Q: What does r2SCAN+rVV10 give for rutile-type TiO₂ with 2 substitutional Al on the Ti sublattice and 1 vacancy on the O sublattice per 8-formula-unit cell (film orientation: (100), in-plane lattice: clamped to RuO₂, space group: P1, configuration: lowest in energy found) (remark: not checked against measurements; functionals give different space groups)?
A: The strain energy relative to the stress-free cell is 72.2 meV per formula unit, the mean in-plane stress (positive if tensile) is 7.0 GPa, the strain imposed on the film's plane through the basal lattice constant (positive if tensile) is -1.49 % and the strain imposed on the film's plane through lattice constant c (positive if tensile) is 5.16 %.

Q: What does GGA-PBEsol give for Cl substituting for Al at the coincidence interface of Al-terminated θ-CuAl2(001) with Ti(0001) (1 solute per 1.08 nm², 3:15 surface unit cell match, twist angle 15°, Ti strain 0.1% and -3.6%) (remark: the same calculation in r2SCAN missed its lab check; an idealized interface, with no sites tried inside the Ti; the partner has distorted; the interface was relaxed in a higher electronic state; the conductor would break within itself first)?
A: The Rice-Wang change in the work of separation per solute atom (negative if embrittling) (solute on the Ti fracture surface) is -2.20 eV.

Task: estimate the r²SCAN result for HfO₂ with the monoclinic P21/c structure, Al acceptors on 6.25% of the cation sublattice, O-site vacancies (1.56%) providing charge compensation (epitaxial constraint: polar phase (001), biaxial strain -3%, orientation of lowest energy for this phase, 1 SQS, Hf₃₀Al₂O₆₃) (remark: not checked against measurements).
Answer: energy relative to the polar Pca21 film -52.3 meV per formula unit

Task: estimate the r2SCAN+rVV10 result for the etch step (*N)2(*NH)Sn(NH2) + HF(g) → (*N)2(*NH)SnF + NH3(g) (HF replacing NH2; Sn in place of the reacting Si atom) on β-Si3N4(0001) with 6.0 NH2 and 6.0 NH per nm² (1.50 nm² cell).
Answer: length of the new Sn-F bond in the product 1.94 Å

Task: estimate the ωB97X-D3(BJ) result for the abstraction reaction CuCl(g) + SiH₃(g) → Cu(g) + SiH₃Cl(g).
Answer: Si-Cl distance (new bond in the second product) 2.05 Å, Si-Cl Mayer bond order (new bond in the second product) 1.13 and Hirshfeld charge on the Si in the second product 0.34 e

Q: What does DFT-LDA give for cadmium-doped wurtzite ZnO (25% of cation sites) (stress-free, Zn₃₆Cd₁₂O₄₈ SQS supercell, one configuration, monodomain) (remark: the same calculation in r2SCAN+rVV10 missed its lab check; the gap is narrow, which makes responses unsure)?
A: The piezoelectric constant d33 is 17.1 pm/V, the piezoelectric constant d31 is -8.3 pm/V, the piezoelectric constant d15 is -18.0 pm/V and the piezoelectric constant d33,f of a clamped film (along c) is 7.19 pm/V.

Q: What does r²SCAN give for S on the O site in monoclinic hafnia (No. 14) (3-fold Hf-coordinated O site, mean distance 2.08 Å, total magnetic moment 0 μB for q = +6 and 1 μB for q = +5, metastable configuration for q = +6) (remark: it has rearranged away from the named sites; the same atoms are lower as another defect; one charge is never the lowest (negative U); an unsure charge correction; one vibration describes it poorly; the host also self-traps holes; from an extrapolated curve; such barriers missed their lab check, and real ones can be far lower)?
A: The Marcus capture barrier (hole capture at charge +5) is 0.51 eV.

Task: estimate the binary-encounter-Bethe (BEB) theory on Hartree-Fock orbitals with an ωB97M-V threshold result for gaseous Fe(C2H4)(CO)4 (name: tetracarbonyl(ethylene)iron) (remark: not checked against measurements; its ionization threshold is unsure; Hartree-Fock's electronic state may differ from DFT's).
Answer: total electron-impact ionization cross section at 70 eV 16.8 Å², total electron-impact ionization cross section at 100 eV 17.5 Å², total electron-impact ionization cross section at 200 eV 15.3 Å², total electron-impact ionization cross section at 500 eV 9.75 Å² and total electron-impact ionization cross section at 1000 eV 6.12 Å²

Q: What does harmonic transition-state theory on optB88-vdW//rev-vdW-DF2 give for the Ru(PF₂)(PF₃)* fragmentation step giving Ru(PF₃)* + PF₂* on an Ru(0001) slab (remark: the same calculation in rev-vdW-DF2 missed its lab check on barriers)?
A: The log10 of the forward rate constant in s⁻¹ (200 °C) is 5.1, the log10 of the forward rate constant in s⁻¹ (300 °C) is 6.5 and the log10 of the forward rate constant in s⁻¹ (400 °C) is 7.5.

Q: What does ωB97M-V//ωB97X-D3(BJ) give for ReF₆ + SiH₄ → Re(SiH₃)F₅ + HF (silylation, gas phase) (remark: not checked against measurements; strong spin-orbit coupling is left out)?
A: The reaction enthalpy at 298 K is 45.0 kJ/mol, the Gibbs energy of reaction at 100 °C and 1 bar is 37.4 kJ/mol, the Gibbs energy of reaction at 200 °C and 1 bar is 35.3 kJ/mol, the Gibbs energy of reaction at 300 °C and 1 bar is 33.2 kJ/mol and the Gibbs energy of reaction at 400 °C and 1 bar is 30.9 kJ/mol.

Task: estimate the ωB97X-D3(BJ) result for gaseous (COF)2⁺ (doublet, cation of: oxalyl fluoride).
Answer: C-F bond length 1.262 Å, C-O bond length 1.164 Å and C-C distance 1.746 Å

Q: What does r²SCAN give for the V_Cu–C complex in copper dialuminide (No. 140) (5-fold Al-coordinated C, relative to the defect-free host, chemical potentials of diamond and pure Cu) (remark: not checked against measurements)?
A: The solution energy (without zero-point energy) is 1.87 eV.